Relaxed structures from a DFT study of the aqueous cleavage of the Si-O bond of Si(OSiH3)(OH)F-OSiH3 (a cluster model of SiO2) by H2PO4⁻; 3 further explicit waters

They can include metastable forms and fragments. Learned potentials proposed many of the starting structures.

The reactants' complex (1 F, 15 H, 10 O, 1 P and 3 Si atoms, charge -1, singlet), relaxed in B3LYP-D4 in a continuum of water:
30
pbc="F F F"
O -3.129 -0.266 -1.535
Si -2.196 -1.576 -1.628
F -3.123 -2.659 -2.388
O -1.847 -2.269 -0.211
Si -1.442 -2.066 1.376
O -0.9 -1.419 -2.576
Si 0.675 -0.961 -2.757
O -2.104 1.925 -0.599
P -0.752 1.646 0.004
O -0.227 0.242 -0.146
O -0.834 2.039 1.551
O 0.26 2.697 -0.65
O 2.831 2.236 -0.147
O 2.157 -0.177 0.906
O 1.015 0.932 3.113
H -2.751 0.599 -1.176
H -2.022 -0.826 1.932
H -2.033 -3.225 2.094
H 0.022 -2.106 1.558
H 1.12 -1.563 -4.039
H 1.519 -1.5 -1.67
H 0.802 0.507 -2.862
H 1.264 -0.139 0.455
H -0.14 1.616 2.14
H 3.176 2.805 0.558
H 1.229 2.543 -0.439
H 2.525 -1.054 0.729
H 2.762 1.335 0.256
H 0.616 0.273 3.701
H 1.527 0.41 2.448

The products' complex (1 F, 15 H, 10 O, 1 P and 3 Si atoms, charge -1, singlet), relaxed in B3LYP-D4 in a continuum of water:
30
pbc="F F F"
O 2.005 -0.61 -1.495
Si 1.01 0.576 -1.05
F 1.653 1.931 -1.616
O -0.464 0.464 -1.682
Si -1.678 -0.407 -2.384
O -0.861 3.561 -0.073
Si -2.192 3.354 -1.018
O 0.95 0.706 0.569
P -0.035 0.682 1.851
O -1.248 -0.23 1.388
O -0.571 2.067 2.064
O 0.74 0.053 2.97
O 2.052 -2.62 0.211
O -0.656 -2.648 0.583
O 2.824 -1.56 2.527
H 2.079 -1.413 -0.901
H -2.275 0.425 -3.452
H -1.117 -1.651 -2.961
H -2.701 -0.736 -1.369
H -1.777 3.355 -2.441
H -2.89 2.082 -0.703
H -3.154 4.471 -0.817
H -1.013 -1.178 1.13
H -0.765 3.008 0.758
H 2.54 -3.433 0.009
H 2.418 -2.271 1.075
H -0.877 -3.332 1.232
H 0.322 -2.718 0.452
H 2.07 -0.931 2.699
H 3.61 -0.999 2.443

An intermediate (1 F, 15 H, 10 O, 1 P and 3 Si atoms, charge -1, singlet), relaxed in B3LYP-D4 in a continuum of water:
30
pbc="F F F"
O 0.832 -1.291 -1.166
Si -0.821 -1.069 -0.963
F -1.125 -2.512 -1.863
O -1.664 -0.179 -2.086
Si -1.81 1.428 -2.41
O -1.616 -1.69 0.356
Si -2.415 -3.085 0.692
O -2.291 1.148 1.591
P -0.838 1.066 1.301
O -0.416 0.432 -0.043
O -0.124 0.269 2.469
O -0.212 2.519 1.27
O 2.002 2.826 -0.066
O 2.833 0.262 -0.352
O 2.469 -0.043 2.316
H 1.058 -2.069 -1.697
H -0.486 2.068 -2.602
H -2.578 1.537 -3.674
H -2.55 2.147 -1.347
H -1.514 -4.262 0.609
H -3.569 -3.289 -0.218
H -2.919 -2.969 2.082
H 2.107 -0.319 -0.712
H 0.877 0.144 2.387
H 2.671 3.286 0.463
H 0.663 2.625 0.768
H 3.642 0.022 -0.827
H 2.368 1.917 -0.217
H 2.722 -0.939 2.585
H 2.705 0.019 1.355

An intermediate (1 F, 15 H, 10 O, 1 P and 3 Si atoms, charge -1, singlet), relaxed in B3LYP-D4 in a continuum of water:
30
pbc="F F F"
O -0.099 -2.017 2.079
Si 0.165 -1.005 0.804
F 1.237 -2.103 0.088
O 1.281 0.205 0.875
Si 2.917 0.374 0.737
O -0.999 0.315 1.66
Si -0.494 1.832 2.199
O -1.346 -1.028 -2.895
P -1.632 -0.29 -1.617
O -3.072 -0.08 -1.238
O -0.928 1.142 -1.623
O -0.91 -1.093 -0.441
O 1.419 1.027 -2.849
O -3.466 -0.091 1.357
O 1.315 -1.716 -2.767
H -0.677 -1.674 2.775
H 3.236 1.763 1.136
H 3.612 -0.578 1.637
H 3.353 0.146 -0.66
H -1.703 2.419 2.826
H 0.567 1.672 3.212
H -0.053 2.69 1.083
H -3.427 -0.126 0.353
H -0.021 1.149 -2.056
H 2.186 1.41 -2.397
H 1.554 0.046 -2.82
H -3.736 -0.977 1.645
H -2.024 0.13 1.605
H 0.34 -1.585 -2.881
H 1.406 -1.958 -1.827
